Simulation summary

[HSE06] interstitial H near the interface of SiO2 on relaxed Si0.25Ge0.75(001), 1.0 Å into the amorphous SiO2 from interface 2, bonded to 1 Ge + 1 Si at charge +1, bonded to 1 Si at charge -1 (remark: one site in one model; a metastable level; its depth differs with its charge; this method missed its lab check): E(0/-1) − EV, with EV of Si0.25Ge0.75 = 0.42 eV, (0/-1) charge transition level below the CBM of Si0.25Ge0.75 = 0.41 eV, E(0/-1) − EV, with EV of amorphous SiO2 = 4.80 eV, EC − Et (0/-1, a-SiO2) = 2.67 eV
[r2SCAN] Σ3 (11-1)/(-1-15)[1-10] asymmetric tilt grain boundary in fcc Cu, pulled along its normal at 0 K with the lateral lattice held, 39-site bicrystal 2.5 Å across at its narrowest with boundaries 14 Å apart, 450 eV cutoff, strain counted from the clean bicrystal's length (remark: not fully relaxed): largest void radius at 15% strain (measured to the nearest nucleus) = 2.8 Å, maximum interatomic lateral slip at 15% strain = 0.8 Å
[optB88-vdW//rev-vdW-DF2] Si3H8 adsorbed on Si-terminated IrSi(011) (axes b < a < c) precovered with 7.6 Cl per nm², 1.57 nm² cell (remark: the same calculation in rev-vdW-DF2 missed its lab check on clean surfaces; an adsorbed state may be short-lived; it may split as it lands; it binds differently on the clean surface): adsorption energy relative to that on the clean surface (positive = destabilized) = 0.11 eV
[rev-vdW-DF2] a 6-atom Mn cluster on β-Si3N4(10-10) with 4.5 NH2 and 4.5 NH per nm², unreacted with the surface (remark: the same calculation in r2SCAN+rVV10 missed its lab check; its magnetic state differs between methods; the flat form isn't level): heaped or upright minus flat-lying energy difference = -2.67 eV
[RPBE] SiO2 on Si0.75Ge0.25(001) strained to the silicon lattice, Si dangling bond (backed by two Si and one Ge, a model of the Pb1 centre) near the interface, 1.0 Å into the Si0.75Ge0.25 from interface 1, total charge 0, reaction: Si• + H2S → Si-SH + H (remark: one path at one site in one model; an end point may not be fully relaxed; the end is hardly a minimum; not checked against measurements): backward barrier = 0.07 eV, ΔE = E_final − E_initial = 1.78 eV
[r²SCAN on HSE06 geometries] rutile TiO2 (P42/mnm), Mg on Ti's site next to a vacancy of O, charge -1, spin 1/2, about C1 symmetry, nucleus: Ti with 6 O at 1.91 to 2.03 Å, 3.53 Å from the atom with the most spin, mean of 2 alike: net spin within the atom's Voronoi cell = 0.026 electrons
[HSE06] bixbyite Sc2O3, boron on the oxygen site: most positive stable charge = 5 e, lowest charge state that is stable = -3 e
[r²SCAN+rVV10] perovskite-phase BaTiO3 with Ca occupying 1 of the Ba sites and Hf occupying 1 of the Ti sites in 8 formula units, one quasi-random cell, stress-free (remark: not checked against measurements): relative energy ΔE referenced to 0.875 perovskite BaTiO3 and 0.125 perovskite CaHfO3 = 53.8 meV per formula unit
[LAK on r²SCAN geometries] amorphous In-Ga-Zn oxide (In:Ga:Zn = 1:4:1), In atom (bonded to 5 O; 2.59 Å from the defect) at interstitial H (charge +1; as a hydroxyl; nearest metals Ga at 2.4 Å, Ga at 2.6 Å, In at 2.6 Å, Zn at 2.8 Å and In at 3.3 Å) (remark: such values missed their lab check, which had only other elements; a learned potential made the glass; includes a lasting rearrangement of the glass): ¹¹⁵In quadrupolar coupling constant C_Q = 242 MHz
[ωB97M-V//r²SCAN+rVV10] InMe3 adsorbed on Si(100)-(2×1), with one Br on each dimer atom, coverage 0.85 per nm², intact (remark: not checked against measurements; at best metastable, as a reacted form is lower in r2SCAN+rVV10): adsorption energy (negative if bound) = -0.51 eV
[HSE06 ΔSCF on r²SCAN geometries] amorphous gallium zinc oxide with an atomic Ga:Zn ratio of 2:1, Ga atom (neighbours O at 1.82, 1.87 and 1.88 Å; H at 1.54 Å; nearest metal Ga at 2.72 Å; 1.54 Å from the defect) at an O vacancy with one H 3.5 Å away (charge -1; as H on metal; the missing O was bonded to 2 Ga and 1 Zn; the metals nearest to the vacant site are Ga at 1.3 Å, Ga at 1.8 Å, Zn at 2.1 Å, Ga at 3.2 Å and Ga at 3.5 Å) (remark: not checked against measurements; a learned potential made the glass; metals trap two of the electrons; without the cell's charged background, about 0.2 eV higher per unit of positive charge): gallium 2p core-level binding energy minus its mean value in the film without defects = -0.48 eV
[r²SCAN + transition-state theory] interstitial O in amorphous In-Ga-Zn oxide (In:Ga:Zn = 1:3:6), mean over sites (remark: a learned potential made the glass; not checked against measurements; it may sooner change its charge at some sites; a lower hop is often missed): log₁₀(k/s⁻¹) for the lowest-barrier hop of the excess oxide ion, q = -2, 100 °C = 2.8, log₁₀(k/s⁻¹) for the lowest-barrier hop of the excess oxide ion, q = -2, 250 °C = 5.7, log₁₀(k/s⁻¹) for the lowest-barrier hop of the excess oxide ion, q = -2, 400 °C = 7.3
[HSE06] hexagonal La2O3 (P-3m1), Cr on La's site, net spin 0 μB at charge +3 and 1 μB at charge +2: trap level Et − Ev (3+/2+) = 0.95 eV, trap depth Ec − Et (3+/2+) = 4.28 eV
[PBE0-D3(BJ)/SMD//B3LYP-D4] cleavage of the Ge–O bond by H3PO4 in water for the Ge(OH)2F-OSiH3 cluster model of oxidized SiGe, 3 further explicit waters, etchant at 1 mol/L, associative path (remark: this method missed its lab check): Δ‡G at 25 °C (greatest increase from the reactants or any preceding local minimum) = 52.6 kJ mol⁻¹, decadic logarithm of the Eyring–Polanyi rate per bond in s⁻¹ at 25 °C with etchant at 1 mol dm⁻³ = 3.6
[r²SCAN + T-matrix and Boltzmann transport] GaN, silicon on the nitrogen site, neutral, 1 unpaired electron, 1e20 defects/cm³ (remark: this method missed its lab check; leaves out scattering by the defect's spin or reorientation; the change in the bonds probably reaches beyond the atoms calculated): mode-averaged phonon scattering rate at 1 THz due solely to defect-induced mass disorder = 0.0018 ns⁻¹, mode-averaged phonon scattering rate at 1.5 THz due solely to defect-induced mass disorder = 0.0091 ns⁻¹, mode-averaged phonon scattering rate at 2 THz due solely to defect-induced mass disorder = 0.029 ns⁻¹, mode-averaged phonon scattering rate at 3 THz due solely to defect-induced mass disorder = 0.16 ns⁻¹, mode-averaged phonon scattering rate at 4 THz due solely to defect-induced mass disorder = 0.66 ns⁻¹, mode-averaged phonon scattering rate at 6 THz due solely to defect-induced mass disorder = 0.84 ns⁻¹
[HSE06 on r²SCAN geometries] non-crystalline In–Ga–Zn oxide with [In]:[Ga]:[Zn] = 1:1:4, O atom (bonded to 3 Zn; 3.49 Å from the defect) at interstitial H (charge -1; as a hydroxyl; nearest metals Zn at 2.3 Å, Zn at 2.5 Å, Zn at 2.5 Å, Zn at 2.6 Å and Ga at 2.9 Å) (remark: such values missed their lab check; a learned potential made the glass; it may ionize in a larger cell; metals trap two of the electrons, and in HSE06 such forms are almost never as stable as charge +1; includes a lasting rearrangement of the glass): ¹⁷O C_Q = 5.24 MHz